compound	symmetry	system	method	result
orthorhombic Si2CN4	Aea2	-	PBEsol	longest Si–X distance (X = first-shell neighbor) 1.735 Å
monoclinic Ni4Si3Ge	Pm	under biaxial strain of -1.5% in the (010) plane	PBE	longest Si–X distance (X = first-shell neighbor) 2.752 Å; strain along the (010) plane normal 2.042 %
orthorhombic ZrTiSi2	Pmn21	-	PBE	longest Si–X distance (X = first-shell neighbor) 2.947 Å
SiSn	Pmma	-3.6% biaxial strain in the (100) plane	PBEsol	longest Si–X distance (X = first-shell neighbor) 2.537 Å; strain along the (100) plane normal 2.728 %